Simulation summary

Task: estimate the DFT-r2SCAN result for chalcopyrite CuInSe2 [I-42d].
Answer: second-order elastic constant C11 79.5 GPa, second-order elastic constant C12 51.9 GPa, second-order elastic constant C13 52.2 GPa, second-order elastic constant C33 80.5 GPa, second-order elastic constant C44 33.4 GPa and second-order elastic constant C66 33.0 GPa

Task: estimate the r2SCAN+rVV10 result for LiInTe2 [Pna21, no. 33].
Answer: computed lowest direct bandgap including spin-orbit interaction 1.70 eV
As measured, LiInTe2 (chalcopyrite, I-42d) has a band gap of 1.46 eV.